r2SCAN run on Hf2Ti4In2C(101) (space group I4/mmm, no. 139), 4.9 Å film finished: E_vac − EF = 3.88 eV
PBEsol run on Ba2SeTe (space group P4/mmm), neutral Te vacancy, 32-atom cell, from the pure elements (remark: doubtful) finished: defect formation energy = 3.85 eV
r2SCAN run on CaCu4P2 (space group R-3m, no. 166), O_{P} defect, 1 in 8 finished: a = 3.969 Å, c lattice constant = 22.75 Å, mean distance between the dopant and its 4 nearest neighbours = 2.144 Å, per-atom volume change ΔV/V0 = 0.440 %
r2SCAN+rVV10 run on CoAlCl6, Vac_{Al}^0 defect in a sheet, 32-atom cell (remark: doubtful: the run may have ended in a false, metastable or unconverged electronic or spin state) finished: E_vac − E_CBM = 7.30 eV
r2SCAN run on Nb2V3Rh (space group P6_3/mmc, no. 194), Zr_{Nb} defect, 1 in 12 finished: density of states N(E) averaged over approximately EF ± 0.4 eV = 0.984 states/eV per atom
r2SCAN+SOC run on Nb4B2SnGe(11-20) (space group P-6m2, no. 187), 8.2 Å film finished: E_vac − EF = 3.95 eV
LDA run on In3Ga2Te5 (space group C2/m) finished: density of states N(E) averaged over approximately EF ± 0.4 eV = 0.422 states/eV per atom
rev-vdW-DF2 run on Ca4RhPd3 (space group P4/mmm), neutral Pd vacancy (site 3 of 3), 32-atom cell finished: density of states N(E) averaged over approximately EF ± 0.4 eV = 0.407 states/eV per atom